Relaxed structures from a DFT study of CO adsorbed on amorphous Ta2O5 with 4.7 OH per nm²

They can include metastable forms and reference structures, such as a clean host or a free molecule. Learned potentials proposed many of the starting structures, and made any amorphous part.

A slab (CH12O67Ta24), relaxed in r2SCAN+rVV10 with the first 49 atoms held:
104
Lattice="11.1278 0 0 -0.443 11.4116 0 0 0 29" pbc="T T F"
H 3.724 9.519 5
H 2.882 7.387 5.176
O 2.842 9.295 5.318
O 2.924 6.495 5.567
H 0.595 9.244 5.573
H 1.855 0.684 6.546
O 0.745 9.534 6.479
H 6.773 5.905 6.679
O 9.882 7.999 6.74
O 7.698 6.181 6.752
O 4.599 10.291 6.785
O 2.536 0.328 7.125
O 4.84 5.154 7.054
Ta 2.679 9.712 7.248
Ta 3.183 6.081 7.387
O 7.596 0.341 7.471
O 9.711 10.951 7.577
H 5.228 4.593 7.747
O 1.61 5.16 7.701
O 10.525 2.332 7.774
O 10.202 5.142 7.752
Ta 9.133 6.652 7.841
O 3.209 7.957 7.753
Ta 5.841 0.005 8.033
O 1.934 2.64 7.963
Ta 10.502 9.309 8.037
O 4.866 1.625 8.154
Ta 9.224 1.087 8.33
Ta 0.371 3.85 8.551
O 7.918 2.576 8.663
O 1.227 9.525 8.707
Ta 3.028 1.444 8.814
O 8.508 8.423 8.819
O 3.427 10.754 8.916
O -0.254 7.551 9.128
O 3.652 5.793 9.381
O 8.093 5.995 9.474
O 5.946 4.169 9.618
O 5.814 10.594 9.649
Ta 7.89 4.029 9.814
O 9.86 3.814 9.904
O 9.649 0.663 10.041
O 5.704 8.032 9.97
O 10.435 9.963 10.014
O 1.763 1.004 10.234
O 3.557 2.826 10.165
O 1.224 3.877 10.188
Ta 7.494 7.897 10.373
O 2.809 8.551 10.393
Ta 0.811 8.429 10.547
Ta 4.328 4.613 10.551
Ta 4.368 9.529 10.628
Ta -0.203 11.407 11.208
O 1.223 6.765 11.418
O -0.05 2.036 11.541
O 7.715 9.408 11.465
O 8.01 3.516 11.589
O 3.731 11.179 11.574
Ta 1.948 2.71 11.709
O 10.204 8.103 11.723
O 0.991 9.977 11.724
O 5.376 5.508 11.89
Ta 10.043 3.593 11.973
O 2.927 4.59 11.954
O 9.966 5.432 11.988
O 7.697 6.822 12.003
O 4.836 8.983 12.346
O 1.6 0.865 12.718
O 3.545 2.282 12.721
O 9.73 11.107 12.703
O 0.795 3.915 12.839
Ta 1.763 5.837 13.017
Ta 9.664 7.013 13.086
Ta 3.445 0.377 13.153
O 3.104 7.13 13.219
Ta 8.234 10.138 13.154
O 6.768 11.307 13.249
Ta 6.498 5.939 13.324
O 9.417 3.158 13.752
O 0.161 6.658 13.916
O 8.666 8.471 13.982
O 2.925 10.044 14.042
Ta 4.029 8.512 14.149
O 8.346 5.67 14.158
O 6.302 4.271 14.265
O 5.688 7.229 14.284
O 4.918 0.774 14.428
O 2.302 5.278 14.842
Ta 8.042 3.775 14.871
Ta 6.593 0.33 15.07
O 5.47 9.672 15.12
O 8.055 10.735 15.182
C 2.289 1.239 15.269
O 7.409 2.032 15.277
H 1.702 4.756 15.381
H 6.145 9.066 15.449
H 2.997 6.866 15.76
O 3.364 7.771 15.769
H 8.426 10.238 15.915
O 1.714 1.756 16.084
O 8.577 4.248 16.622
O 6.38 0.127 16.973
H 8.489 3.69 17.399
H 5.526 10.793 17.413

A slab (CH12O67Ta24), relaxed in r2SCAN+rVV10 with the first 49 atoms held:
104
Lattice="11.1278 0 0 -0.443 11.4116 0 0 0 29" pbc="T T F"
H 3.724 9.519 5
H 2.882 7.387 5.176
O 2.842 9.295 5.318
O 2.924 6.495 5.567
H 0.595 9.244 5.573
H 1.855 0.684 6.546
O 0.745 9.534 6.479
H 6.773 5.905 6.679
O 9.882 7.999 6.74
O 7.698 6.181 6.752
O 4.599 10.291 6.785
O 2.536 0.328 7.125
O 4.84 5.154 7.054
Ta 2.679 9.712 7.248
Ta 3.183 6.081 7.387
O 7.596 0.341 7.471
O 9.711 10.951 7.577
H 5.228 4.593 7.747
O 1.61 5.16 7.701
O 10.525 2.332 7.774
O 10.202 5.142 7.752
Ta 9.133 6.652 7.841
O 3.209 7.957 7.753
Ta 5.841 0.005 8.033
O 1.934 2.64 7.963
Ta 10.502 9.309 8.037
O 4.866 1.625 8.154
Ta 9.224 1.087 8.33
Ta 0.371 3.85 8.551
O 7.918 2.576 8.663
O 1.227 9.525 8.707
Ta 3.028 1.444 8.814
O 8.508 8.423 8.819
O 3.427 10.754 8.916
O -0.254 7.551 9.128
O 3.652 5.793 9.381
O 8.093 5.995 9.474
O 5.946 4.169 9.618
O 5.814 10.594 9.649
Ta 7.89 4.029 9.814
O 9.86 3.814 9.904
O 9.649 0.663 10.041
O 5.704 8.032 9.97
O 10.435 9.963 10.014
O 1.763 1.004 10.234
O 3.557 2.826 10.165
O 1.224 3.877 10.188
Ta 7.494 7.897 10.373
O 2.809 8.551 10.393
Ta 0.811 8.429 10.547
Ta 4.328 4.613 10.551
Ta 4.368 9.529 10.627
Ta -0.203 11.407 11.208
O 1.223 6.765 11.418
O -0.05 2.036 11.541
O 7.716 9.408 11.465
O 8.01 3.516 11.589
O 3.731 11.18 11.573
Ta 1.948 2.71 11.709
O 10.204 8.104 11.723
O 0.992 9.977 11.724
O 5.376 5.508 11.891
Ta 10.043 3.593 11.973
O 2.927 4.591 11.954
O 9.966 5.433 11.988
O 7.698 6.822 12.003
O 4.836 8.984 12.346
O 1.601 0.866 12.719
O 3.546 2.283 12.72
O 9.73 11.107 12.703
O 0.796 3.915 12.839
Ta 1.764 5.837 13.017
Ta 9.664 7.013 13.086
Ta 3.445 0.378 13.153
O 3.102 7.133 13.219
Ta 8.235 10.138 13.154
O 6.769 11.308 13.248
Ta 6.498 5.939 13.325
O 9.417 3.158 13.752
O 0.161 6.657 13.916
O 8.667 8.471 13.982
O 2.925 10.047 14.044
Ta 4.029 8.514 14.15
O 8.347 5.67 14.158
O 6.302 4.272 14.267
O 5.688 7.23 14.282
O 4.921 0.775 14.426
O 2.306 5.278 14.841
Ta 8.043 3.776 14.871
Ta 6.594 0.331 15.07
O 5.47 9.673 15.121
O 8.056 10.735 15.181
C 2.307 1.276 15.266
O 7.411 2.033 15.277
H 1.713 4.748 15.379
H 6.145 9.066 15.45
H 2.999 6.865 15.759
O 3.365 7.771 15.769
H 8.427 10.239 15.915
O 1.753 1.828 16.072
O 8.581 4.248 16.622
O 6.382 0.128 16.973
H 8.497 3.689 17.398
H 5.527 10.793 17.412

A slab (CH12O67Ta24), relaxed in r2SCAN+rVV10 with the first 49 atoms held:
104
Lattice="11.1278 0 0 -0.443 11.4116 0 0 0 29" pbc="T T F"
H 3.724 9.519 5
H 2.882 7.387 5.176
O 2.842 9.295 5.318
O 2.924 6.495 5.567
H 0.595 9.244 5.573
H 1.855 0.684 6.546
O 0.745 9.534 6.479
H 6.773 5.905 6.679
O 9.882 7.999 6.74
O 7.698 6.181 6.752
O 4.599 10.291 6.785
O 2.536 0.328 7.125
O 4.84 5.154 7.054
Ta 2.679 9.712 7.248
Ta 3.183 6.081 7.387
O 7.596 0.341 7.471
O 9.711 10.951 7.577
H 5.228 4.593 7.747
O 1.61 5.16 7.701
O 10.525 2.332 7.774
O 10.202 5.142 7.752
Ta 9.133 6.652 7.841
O 3.209 7.957 7.753
Ta 5.841 0.005 8.033
O 1.934 2.64 7.963
Ta 10.502 9.309 8.037
O 4.866 1.625 8.154
Ta 9.224 1.087 8.33
Ta 0.371 3.85 8.551
O 7.918 2.576 8.663
O 1.227 9.525 8.707
Ta 3.028 1.444 8.814
O 8.508 8.423 8.819
O 3.427 10.754 8.916
O -0.254 7.551 9.128
O 3.652 5.793 9.381
O 8.093 5.995 9.474
O 5.946 4.169 9.618
O 5.814 10.594 9.649
Ta 7.89 4.029 9.814
O 9.86 3.814 9.904
O 9.649 0.663 10.041
O 5.704 8.032 9.97
O 10.435 9.963 10.014
O 1.763 1.004 10.234
O 3.557 2.826 10.165
O 1.224 3.877 10.188
Ta 7.494 7.897 10.373
O 2.809 8.551 10.393
Ta 0.811 8.428 10.543
Ta 4.327 4.612 10.552
Ta 4.377 9.512 10.611
Ta -0.206 11.403 11.217
O 1.214 6.76 11.403
O 7.699 9.409 11.47
O 3.767 11.205 11.514
O -0.04 2.029 11.562
O 8.01 3.507 11.584
Ta 1.954 2.716 11.717
O 10.194 8.1 11.704
O 0.991 9.98 11.726
O 2.917 4.599 11.949
O 5.372 5.508 11.893
Ta 10.042 3.592 11.973
O 9.962 5.431 11.987
O 7.691 6.823 11.999
O 4.82 8.996 12.342
O 3.571 2.285 12.684
O 9.699 11.109 12.692
O 1.629 0.87 12.769
O 0.792 3.922 12.843
Ta 1.744 5.84 13.014
Ta 3.477 0.374 13.083
Ta 9.646 7.019 13.07
O 3.059 7.16 13.217
Ta 8.194 10.158 13.163
Ta 6.483 5.953 13.334
O 6.705 11.307 13.257
O 9.396 3.174 13.745
O 0.141 6.667 13.917
O 8.656 8.487 13.97
O 2.9 10.068 14.014
Ta 3.997 8.532 14.146
O 8.336 5.688 14.154
O 6.289 4.304 14.291
O 5.661 7.252 14.274
O 4.827 0.789 14.468
O 2.342 5.273 14.812
Ta 8.031 3.774 14.883
Ta 6.529 0.353 15.081
O 5.423 9.691 15.125
O 7.999 10.757 15.18
O 7.366 2.043 15.28
H 1.945 4.527 15.27
H 6.1 9.096 15.469
H 3.001 6.875 15.772
O 3.339 7.79 15.769
H 8.423 10.345 15.936
O 8.633 4.269 16.589
H 9.076 5.107 16.792
C 9.988 7.041 16.831
O 10.309 8.118 16.824
O 6.332 0.134 16.973
H 5.46 10.815 17.422

A slab (CH12O67Ta24), relaxed in r2SCAN+rVV10 with the first 49 atoms held:
104
Lattice="11.1278 0 0 -0.443 11.4116 0 0 0 29" pbc="T T F"
H 3.724 9.519 5
H 2.882 7.387 5.176
O 2.842 9.295 5.318
O 2.924 6.495 5.567
H 0.595 9.244 5.573
H 1.855 0.684 6.546
O 0.745 9.534 6.479
H 6.773 5.905 6.679
O 9.882 7.999 6.74
O 7.698 6.181 6.752
O 4.599 10.291 6.785
O 2.536 0.328 7.125
O 4.84 5.154 7.054
Ta 2.679 9.712 7.248
Ta 3.183 6.081 7.387
O 7.596 0.341 7.471
O 9.711 10.951 7.577
H 5.228 4.593 7.747
O 1.61 5.16 7.701
O 10.525 2.332 7.774
O 10.202 5.142 7.752
Ta 9.133 6.652 7.841
O 3.209 7.957 7.753
Ta 5.841 0.005 8.033
O 1.934 2.64 7.963
Ta 10.502 9.309 8.037
O 4.866 1.625 8.154
Ta 9.224 1.087 8.33
Ta 0.371 3.85 8.551
O 7.918 2.576 8.663
O 1.227 9.525 8.707
Ta 3.028 1.444 8.814
O 8.508 8.423 8.819
O 3.427 10.754 8.916
O -0.254 7.551 9.128
O 3.652 5.793 9.381
O 8.093 5.995 9.474
O 5.946 4.169 9.618
O 5.814 10.594 9.649
Ta 7.89 4.029 9.814
O 9.86 3.814 9.904
O 9.649 0.663 10.041
O 5.704 8.032 9.97
O 10.435 9.963 10.014
O 1.763 1.004 10.234
O 3.557 2.826 10.165
O 1.224 3.877 10.188
Ta 7.494 7.897 10.373
O 2.809 8.551 10.393
Ta 0.811 8.427 10.545
Ta 4.326 4.612 10.55
Ta 4.377 9.514 10.609
Ta -0.208 11.405 11.216
O 1.219 6.759 11.403
O 7.701 9.408 11.468
O 3.758 11.203 11.509
O -0.043 2.032 11.559
O 8.009 3.511 11.587
Ta 1.952 2.716 11.717
O 10.205 8.101 11.717
O 0.995 9.985 11.722
O 5.372 5.519 11.883
Ta 10.042 3.596 11.975
O 2.923 4.594 11.951
O 9.956 5.434 11.999
O 7.699 6.824 12
O 4.827 9.006 12.341
O 3.566 2.275 12.679
O 9.699 11.109 12.692
O 1.617 0.871 12.77
O 0.793 3.926 12.841
Ta 1.75 5.84 13.016
Ta 3.461 0.363 13.078
Ta 9.655 7.025 13.088
O 3.072 7.158 13.212
Ta 8.193 10.159 13.161
O 6.702 11.313 13.242
Ta 6.485 5.956 13.321
O 9.404 3.175 13.752
O 0.155 6.667 13.913
O 8.655 8.492 13.97
O 2.889 10.058 14.008
Ta 4 8.532 14.139
O 8.333 5.69 14.167
O 6.286 4.3 14.27
O 5.671 7.26 14.257
O 4.809 0.781 14.463
O 2.344 5.283 14.817
Ta 8.028 3.787 14.87
Ta 6.518 0.354 15.058
O 5.409 9.707 15.13
O 7.348 2.052 15.229
O 7.987 10.751 15.174
H 1.872 4.614 15.319
H 6.072 9.127 15.524
H 3.017 6.869 15.763
O 3.378 7.777 15.771
H 8.359 10.271 15.919
O 8.606 4.202 16.618
O 6.362 0.172 16.965
C 6.593 6.737 17.067
O 6.95 7.808 17.103
H 8.344 3.76 17.428
H 5.517 10.848 17.43

A slab (CH12O67Ta24), relaxed in r2SCAN+rVV10 with the first 49 atoms held:
104
Lattice="11.1278 0 0 -0.443 11.4116 0 0 0 29" pbc="T T F"
H 3.724 9.519 5
H 2.882 7.387 5.176
O 2.842 9.295 5.318
O 2.924 6.495 5.567
H 0.595 9.244 5.573
H 1.855 0.684 6.546
O 0.745 9.534 6.479
H 6.773 5.905 6.679
O 9.882 7.999 6.74
O 7.698 6.181 6.752
O 4.599 10.291 6.785
O 2.536 0.328 7.125
O 4.84 5.154 7.054
Ta 2.679 9.712 7.248
Ta 3.183 6.081 7.387
O 7.596 0.341 7.471
O 9.711 10.951 7.577
H 5.228 4.593 7.747
O 1.61 5.16 7.701
O 10.525 2.332 7.774
O 10.202 5.142 7.752
Ta 9.133 6.652 7.841
O 3.209 7.957 7.753
Ta 5.841 0.005 8.033
O 1.934 2.64 7.963
Ta 10.502 9.309 8.037
O 4.866 1.625 8.154
Ta 9.224 1.087 8.33
Ta 0.371 3.85 8.551
O 7.918 2.576 8.663
O 1.227 9.525 8.707
Ta 3.028 1.444 8.814
O 8.508 8.423 8.819
O 3.427 10.754 8.916
O -0.254 7.551 9.128
O 3.652 5.793 9.381
O 8.093 5.995 9.474
O 5.946 4.169 9.618
O 5.814 10.594 9.649
Ta 7.89 4.029 9.814
O 9.86 3.814 9.904
O 9.649 0.663 10.041
O 5.704 8.032 9.97
O 10.435 9.963 10.014
O 1.763 1.004 10.234
O 3.557 2.826 10.165
O 1.224 3.877 10.188
Ta 7.494 7.897 10.373
O 2.809 8.551 10.393
Ta 4.354 4.628 10.551
Ta 0.832 8.369 10.562
Ta 4.342 9.589 10.579
Ta -0.219 11.407 11.131
O 3.817 11.364 11.278
O 1.314 6.718 11.408
O 7.791 9.385 11.459
O 8.005 3.526 11.595
O -0.009 1.917 11.733
Ta 1.896 2.781 11.651
O 5.407 5.58 11.835
O 10.405 8.164 11.843
O 1.202 10.262 11.839
Ta 10.041 3.561 11.98
O 9.982 5.417 11.995
O 7.785 6.823 11.972
O 3.067 4.396 12.093
O 4.498 9.277 12.45
O 9.838 11.034 12.73
O 0.797 3.952 12.846
O 2.469 1.375 12.867
Ta 2.927 11.133 12.909
Ta 1.787 5.748 13.059
Ta 9.728 6.976 13.112
O 6.784 11.201 13.139
O 3.205 6.992 13.246
Ta 8.307 10.097 13.169
Ta 6.539 5.991 13.286
O 9.42 3.167 13.767
O 0.229 6.61 13.935
O 8.674 8.409 13.97
O 4.759 0.445 14.112
O 6.237 4.359 14.225
O 8.357 5.646 14.152
O 5.754 7.34 14.183
O 2.617 9.731 14.235
Ta 3.954 8.379 14.271
Ta 7.958 3.733 14.809
Ta 6.442 0.264 14.873
O 7.201 2.01 14.921
O 2.367 5.19 14.871
O 7.945 10.707 15.148
O 5.357 9.644 15.186
O 1.261 0.386 15.399
H 1.806 4.593 15.375
H 6.074 9.083 15.504
C 0.282 10.776 15.518
O -0.279 9.768 15.655
H 3.062 6.619 15.808
O 3.438 7.525 15.872
H 8.316 10.267 15.919
O 8.398 4.016 16.617
O 6.262 0.325 16.8
H 5.362 11.062 17.307
H 8.167 3.465 17.369

A slab (CH12O67Ta24), relaxed in r2SCAN+rVV10 with the first 49 atoms held:
104
Lattice="11.1278 0 0 -0.443 11.4116 0 0 0 29" pbc="T T F"
H 3.724 9.519 5
H 2.882 7.387 5.176
O 2.842 9.295 5.318
O 2.924 6.495 5.567
H 0.595 9.244 5.573
H 1.855 0.684 6.546
O 0.745 9.534 6.479
H 6.773 5.905 6.679
O 9.882 7.999 6.74
O 7.698 6.181 6.752
O 4.599 10.291 6.785
O 2.536 0.328 7.125
O 4.84 5.154 7.054
Ta 2.679 9.712 7.248
Ta 3.183 6.081 7.387
O 7.596 0.341 7.471
O 9.711 10.951 7.577
H 5.228 4.593 7.747
O 1.61 5.16 7.701
O 10.525 2.332 7.774
O 10.202 5.142 7.752
Ta 9.133 6.652 7.841
O 3.209 7.957 7.753
Ta 5.841 0.005 8.033
O 1.934 2.64 7.963
Ta 10.502 9.309 8.037
O 4.866 1.625 8.154
Ta 9.224 1.087 8.33
Ta 0.371 3.85 8.551
O 7.918 2.576 8.663
O 1.227 9.525 8.707
Ta 3.028 1.444 8.814
O 8.508 8.423 8.819
O 3.427 10.754 8.916
O -0.254 7.551 9.128
O 3.652 5.793 9.381
O 8.093 5.995 9.474
O 5.946 4.169 9.618
O 5.814 10.594 9.649
Ta 7.89 4.029 9.814
O 9.86 3.814 9.904
O 9.649 0.663 10.041
O 5.704 8.032 9.97
O 10.435 9.963 10.014
O 1.763 1.004 10.234
O 3.557 2.826 10.165
O 1.224 3.877 10.188
Ta 7.494 7.897 10.373
O 2.809 8.551 10.393
Ta 4.36 4.637 10.557
Ta 0.827 8.372 10.57
Ta 4.343 9.581 10.586
Ta -0.223 11.406 11.133
O 3.813 11.365 11.268
O 1.311 6.724 11.42
O 7.789 9.387 11.459
Ta 1.925 2.778 11.648
O 7.991 3.503 11.598
O 0.015 1.935 11.726
O 5.415 5.6 11.823
O 10.394 8.155 11.838
O 1.176 10.227 11.789
Ta 10.009 3.548 11.979
O 9.96 5.406 12.007
O 7.778 6.824 11.974
O 3.078 4.407 12.091
O 4.509 9.279 12.452
O 9.834 11.054 12.725
O 2.485 1.397 12.845
O 0.805 3.959 12.824
Ta 2.952 11.134 12.912
Ta 1.769 5.745 13.065
Ta 9.715 6.966 13.112
O 6.776 11.195 13.145
O 3.207 6.981 13.244
Ta 8.302 10.104 13.167
Ta 6.537 5.987 13.294
O 9.431 3.204 13.8
O 0.219 6.604 13.943
O 8.673 8.421 13.963
O 4.764 0.443 14.129
O 6.23 4.345 14.205
O 8.344 5.669 14.171
O 5.74 7.327 14.197
O 2.605 9.713 14.214
Ta 3.943 8.367 14.276
Ta 7.951 3.733 14.824
Ta 6.444 0.259 14.892
O 2.356 5.187 14.873
O 7.217 2.001 14.953
O 7.952 10.706 15.149
O 5.354 9.631 15.185
O 1.266 0.382 15.329
H 1.813 4.569 15.37
H 6.077 9.065 15.483
C 0.286 10.778 15.491
O -0.276 9.777 15.669
H 3.035 6.619 15.812
O 3.414 7.524 15.875
H 8.326 10.261 15.915
O 8.373 4.041 16.636
O 6.247 0.297 16.816
H 5.35 11.026 17.313
H 8.068 3.526 17.387
